PtPdSi₂(100) surface [#31], 5.3 Å film by PET-OMAD-S (machine-learned potential) -> surface energy 1.60 J m-2
Sr₂ZrTiO₆(100) surface [#87], 8.4 Å film by rigid-ion Morse (force field) -> surface energy 1.72 J m-2